AgCuSe$_{4}$Y$_{2}$ in Pm / DFT (PBEsol) / K$_{0}$: 57 GPa
Hf4Zr4MoW3Ir4 in P-43m / PET-MAD-S 1.6 (machine-learned potential) / K$_{0}$: 161 GPa